Calculated properties

At the ωB97M-V/SMD//B3LYP-D4 with no outer waters level, [ReO2(O2)(OH)(H2O)](aq) (roughly octahedral, singlet, ligand bound by 2 O; ligand, in any protonation state: peroxide) shows an intrinsic atomic orbital partial charge on rhenium of 2.25 e, a net charge on the O2 ligand from IAO population analysis of -0.87 e, a net charge of the coordinated OH group in the intrinsic atomic orbital basis of -0.32 e, an IAO charge on the water ligand of 0.12 e, an IAO charge q(O_oxo), mean per ligand of -0.58 e and an IAO charge on the most positive H of 0.435 e.

According to ωB97M-V/SMD//B3LYP-D4 with no outer waters, [ReO3(H3SiO4)(H2O)2](aq) (distorted octahedral, singlet, ligand bound by 1 O, protonated at O ×3; ligand, in any protonation state: silicate) has an intrinsic atomic orbital partial charge on rhenium of 2.21 e, a net charge on the H3SiO4 ligand from IAO population analysis of -0.47 e, an IAO charge q(O_oxo), mean per ligand of -0.66 e, a ⟨q_IAO⟩ of the H₂O ligands of 0.12 e and an IAO charge on the most positive H of 0.438 e.